Calculated properties

| formula | symmetry | system | method | remark | Em(ΔV/V0 = -1.5%, hydrostatic strain) [eV] | Em(ΔV/V0 = +1.5%, hydrostatic strain) [eV] | hopping barrier at ε = -1% under uniaxial stress σ ∥ [100] [eV] | hopping barrier at ε = +1% under uniaxial stress σ ∥ [100] [eV] |
|---|---|---|---|---|---|---|---|---|
| monoclinic hafnia | No. 14 | diffusion of interstitial fluorine, path: the lowest for long-range travel within one plane, charge -1 | r2SCAN meta-GGA | not checked against measurements | 1.732 | 1.287 | 1.619 | 1.396 |